Computed values

PBE+D3(BJ) run on Ge2SiC in P3m1, No. 156, point defect Ga_Ge (next to 1 C), 1-in-18 replacement finished: density of states within about 0.4 eV of the Fermi energy = 0.166 states/eV per atom
SCAN run on CSi7 in P-4m2 finished: density of states within about 0.4 eV of the Fermi energy = 0.045 states/eV per atom